First-principles data

r²SCAN on HSE06 geometries gives H at an interstitial site next to an Au substitutional in diamond cubic Si (charge 0, spin 1, about Cs symmetry, nucleus: Au with 1 H at 1.71 Å and 4 Si at 2.36 to 2.55 Å, part of the defect and with the most spin) (remark: transition-metal guests' couplings missed their lab check; the ground state is unsure; the orbital term is left out, and may be large) an isotropic hyperfine parameter a for ¹⁹⁷Au of -34.4 MHz and a dipolar part T of the ¹⁹⁷Au hyperfine coupling (A∥ = a_iso + 2T) of -8.46 MHz.

HSE06 predicts that Au at an interstitial site in monoclinic HfO₂ in P2₁/c (charge +2, spin 1/2, about Ci symmetry, nucleus: Au with 4 O at 2.09 to 2.10 Å and 2 Hf at 2.61 Å, part of the defect and with the most spin) (remark: transition-metal guests' couplings missed their lab check; this charge is never the stable one; the orbital term is left out, and may be large) has an isotropic hyperfine parameter a for ¹⁹⁷Au of -239 MHz and a dipolar part T of the ¹⁹⁷Au hyperfine coupling (A∥ = a_iso + 2T) of -21.9 MHz.